{"compound": "bare Co(0001) slab", "system": "surface Co atom (bonded to 9 Co, and to Cl and Hf of the adsorbate; 0.1 Å above the adsorbate-free surface's top heavy atom; one of 2 alike) beside intact adsorbed HfCp2Cl2, coverage 1.19 × 10¹⁴ cm⁻²", "method": "r²SCAN ΔSCF on r²SCAN+rVV10 geometries", "remark": "its lab check passed, but had no case like this; its calibration, in a metal, may not carry over; about the mean of a spin-split line", "Co 2p3/2 binding energy (referenced to the Fermi level, calibrated to one measured line) [eV]": 778.29}